- ordered In₀.₂₅Ga₀.₇₅P₀.₂₅As₀.₇₅ (No. 156), Se(P) defect, 1 of 4 replaced: r²SCAN (remark: doubtful) energy of substitution 0.31 eV
- ScCoCuSn (No. 216), Au(Cu) defect, 1 of 8 replaced: vdW-DF2 energy of substitution 0.02 eV
- Sr₃Ga₃Ge₂TaO₁₄ (No. 150), Fe(Ge) defect, 1 of 4 replaced: AM05 (remark: doubtful: it includes the strain energy of another functional's geometry) energy of substitution 2.16 eV
- GeO₂ (No. 82), P(O) defect (site 2 of 2), 1 of 24 replaced: MACE-MPA-0 (machine-learned potential) energy of substitution 4.43 eV